r²SCAN predicts that LaYIr2Al (space group Imm2, orthorhombic) has a formation enthalpy of -0.91 eV per atom.

r²SCAN gives AuZr2S4 (space group Fd-3m, cubic) a formation enthalpy of -1.40 eV per atom.

r2SCAN+rVV10 predicts that Ca2SbSe (space group C2/m, monoclinic) has a formation enthalpy of -1.60 eV per atom.

r²SCAN predicts that ZrPtAg (space group I4mm, tetragonal) has a formation enthalpy of -0.69 eV per atom.

r²SCAN gives EuH2P2O7 (space group C2/c, monoclinic) a formation enthalpy of -2.29 eV per atom.

r²SCAN gives NiPt6Ga (space group P4/mmm) a formation enthalpy of -0.25 eV per atom.

r²SCAN gives BaFeSi3 (space group I4mm, tetragonal) a formation enthalpy of -0.10 eV per atom.

r²SCAN gives ZrNi3Ga2 (space group P63/mmc, hexagonal) a formation enthalpy of -0.54 eV per atom.

r²SCAN predicts that Sc2Se3 (space group R-3c, rhombohedral) has a formation enthalpy of -1.92 eV per atom.

r²SCAN gives VIr2Zn (space group P4/mmm, tetragonal) a formation enthalpy of -0.47 eV per atom.

r²SCAN predicts that Ba3Mg2Ag7 (space group R-3m, rhombohedral) has a formation enthalpy of -0.19 eV per atom.

r2SCAN+rVV10 predicts that Na2PmHoSe4 (space group P2/m, monoclinic) has a formation enthalpy of -1.98 eV per atom.

r2SCAN+rVV10 gives Tl4OTe (space group P21/m, monoclinic) a formation enthalpy of -0.46 eV per atom.

r²SCAN gives HfTi2Zn3 (space group P-3m1, trigonal) a formation enthalpy of -0.22 eV per atom.

r²SCAN predicts that CaGa2SnO6 (space group R-3, rhombohedral) has a formation enthalpy of -2.25 eV per atom.

r²SCAN gives ScMg2Au6 (space group C2/c, monoclinic) a formation enthalpy of -0.55 eV per atom.

r2SCAN+rVV10 gives C13H9BrO (space group P-1, triclinic) a formation enthalpy of -0.04 eV per atom.

r²SCAN predicts that Ca5PuS6 (space group C2/m, monoclinic) has a formation enthalpy of -2.37 eV per atom.

r2SCAN+U predicts that BaBiCr2O8 (space group C2/m) has a formation enthalpy of -1.98 eV per atom.

r²SCAN predicts that Cs2Ga3(As3O10)(AsO4)2 (space group C2/c, monoclinic) has a formation enthalpy of -1.67 eV per atom.

r2SCAN+rVV10 gives Ra3MnN3 (space group P63/m, hexagonal) a formation enthalpy of -0.73 eV per atom.

r2SCAN+rVV10 gives Cs2LaPaS4 (space group P2/m) a formation enthalpy of -1.94 eV per atom.

r²SCAN gives La2Rh2Ga (space group C2/c, monoclinic) a formation enthalpy of -0.85 eV per atom.

r²SCAN gives Na2Mo4O13 (space group P-1, triclinic) a formation enthalpy of -2.14 eV per atom.